A (0001)-oriented surface of CoPt2Al4 (R-3m, no. 166) (slab thickness = 13.5 Å) was studied in HSE06 (remark: doubtful: it includes the strain energy of another functional's geometry), where its surface energy equals 1.52 J/m2. A (11-20)-oriented surface of Hf2CSn (R3m, no. 160) (slab thickness = 8.2 Å) was studied in HSE06 (remark: doubtful: it includes the strain energy of another functional's geometry), where its surface energy equals 2.18 J/m2. SnPt4Se10 (P-3m1) was studied in HSE06+D3(BJ), where its density of states within about 0.4 eV of the Fermi level equals 0.141 states/eV per atom, its shear modulus (Hill average) equals 38.15 GPa, its Young's modulus (Hill average) equals 95.67 GPa, its elastic constant C11 equals 194.2 GPa, its elastic constant C12 equals 65.43 GPa and its elastic constant C13 equals 39.02 GPa. S_I in Rb3OI (P63/mmc, no. 194) (substituted fraction x = 1/6) was studied in HSE06 (remark: doubtful: the k-mesh, or the interpolation on it, may be too coarse), where its calculated widest gap near the Fermi level equals 1.521 eV. A (001)-oriented surface of Ca4In2O (I41/amd, no. 141) (slab thickness = 13.7 Å) was studied in PBEsol, where its work function equals 3.22 eV. In experiments on bulk Se (grey (trigonal), P3121), the band gap is 1.8 eV. Within HSEsol, a (001)-oriented surface of elemental selenium (Cmcm, no. 63) (slab thickness = 11.3 Å) is found to have a calculated band gap of 0.00 eV. Within rVV10, a neutral Li interstitial in V2WMoS8 (P-6m2) (36-atom cell, from the pure elements) is found to have a formation energy of -1.95 eV. The (010) surface of CoPTe (P21/c) (14.4 Å film) was studied in r2SCAN+rVV10, where its ionization potential equals 4.85 eV. Experiment gives PtSi (Pnma) a = 5.93 Å (oP8, on the paper's own axes). orthorhombic platinum monosilicide (Pnma, no. 62) was studied in r²SCAN, where its lattice constant a equals 5.601 Å, its lattice constant b equals 3.622 Å and its lattice constant c equals 5.944 Å. Within PBEsol, a (110) thin film of SrMnZrN3 (thickness ≈ 9 Å, indices referred to the ordered cell) is found to have a largest spin moment on one atom of 1.483 μB. Cl substituting for F (site 3 of 3) in Cs3CuF6 (P-1) (1 in 18) was studied in PBEsol, where its net spin moment of the cell equals 6 μB and its largest spin moment on one atom equals 1.111 μB. A (11-20)-oriented surface of BeZn3S2Se2 (R3m, no. 160) (slab thickness = 7.6 Å) was studied in PBEsol, where its electron affinity equals 3.46 eV.